{"formula": "B substituting for Si at the symmetric Σ3 [1-10] tilt grain boundary with (112) boundary plane in fluorite CoSi₂", "case": "replacing the most tightly squeezed silicon atom, one solute atom for every 1.04 nm²", "xc": "DFT (r2SCAN)", "remark": "not checked against measurements", "E_seg vs. substitutional solute in bulk CoSi₂ (E_seg < 0: segregation favored) [eV]": -0.61}
{"formula": "Mo", "sg": "Im-3m", "case": "Co impurity on the (110) surface, Co embedded in the topmost layer midway between steps, replacing one Mo, Co–Co spacing 8.1 Å parallel to the steps, which run along [1-11] between 11.5 Å terraces on non-reconstructed vicinal (5 4 -1)", "xc": "DFT (PBEsol)", "remark": "converged only to about 0.04 eV", "work function change relative to the clean surface [eV]": -0.01}
{"formula": "wurtzite CoO(0001) with 5.7 bridging OH per nm² (a model of cobalt's native oxide)", "case": "reaction O-H* + RuCp2 → O-Ru(C5H5)* + CpH (RuCp2 = bis(cyclopentadienyl)ruthenium), 1.40 nm² cell", "xc": "optB88-vdW//r²SCAN+rVV10", "remark": "r2SCAN+rVV10 missed its lab check on barriers; this method nearly closes the oxide's gap", "transition-state energy relative to the adsorbed state [eV]": 1.59, "saddle-point energy relative to the isolated reactants [eV]": 0.82}
{"formula": "a-In-Zn-O (cation ratio In:Zn = 1:3)", "case": "O atom (bonded to 1 In and 3 Zn; 2.56 Å from the defect) at interstitial H (charge +1; as a hydroxyl; nearest metals Zn at 2.2 Å, Zn at 2.3 Å, In at 2.7 Å, In at 2.8 Å and Zn at 2.9 Å)", "xc": "DFT (r2SCAN)", "remark": "such values missed their lab check; a learned potential made the glass", "nuclear quadrupole coupling constant C_Q of ¹⁷O [MHz]": -2.84, "asymmetry ηQ of the quadrupole coupling tensor": 0.32}
{"formula": "gas-phase oxygen transfer CoCp(CO) + N2O → CoOCp(CO) + N2", "xc": "PW6B95-D3(BJ)//ωB97X-D3(BJ)", "remark": "the same calculation in ωB97M-V missed its lab check on transition metals' reaction enthalpies; a species has a lower, rearranged form", "ΔrH(298 K) [kJ mol⁻¹]": -106.7}
{"formula": "scission of AlH₂* into AlH* and H* on γ-TiAl(110) terminated by Al", "xc": "optB88-vdW//rev-vdW-DF2", "remark": "this method puts whole depositions too far uphill", "reaction energy E_rxn, non-interacting separate adsorbates [eV]": -0.52}
{"formula": "N vacancy near the interface of Si₃N₄ deposited on the polar faces of GaN", "case": "3.9 Å into the GaN from interface 1, the Ga face, (0001), of GaN against Si3N4, total charge +2, reaction: H in the N vacancy → the vacancy + H on a nearby anion", "xc": "HISS + transition-state theory with a kT/h prefactor", "remark": "one path at one site in one model; a higher saddle may be missing; not checked against measurements", "log10 of the forward rate constant (s⁻¹) from the ZPE-corrected barrier at 125 °C": -19.3, "log10 of the forward rate constant (s⁻¹) from the ZPE-corrected barrier at 400 °C": -5.9}
{"formula": "H2 adsorbed on Si-terminated tetragonal MoSi2(112)", "xc": "rev-vdW-DF2", "remark": "this method missed its lab check on binding energies", "harmonic free energy of adsorption at 10 Pa and 200 °C [eV]": 0.63, "harmonic free energy of adsorption at 10 Pa and 300 °C [eV]": 0.76, "harmonic free energy of adsorption at 10 Pa and 400 °C [eV]": 0.89}